Calculated properties

A surface Pd atom (bonded to 9 Pd, and to N of the adsorbate; 0.2 Å above the adsorbate-free surface's top heavy atom) beside intact adsorbed SiMe3(NMe2) on clean Pd(111) (coverage = 0.95/nm2) was studied in RPBE ΔSCF on r²SCAN+rVV10 geometries (remark: its lab check passed, but had no case like this), where its BE(Pd 3d5/2) relative to the Fermi edge with single-line experimental calibration equals 335.06 eV and its Pd 3d5/2 relative binding energy (substrate line set to zero) equals -0.03 eV.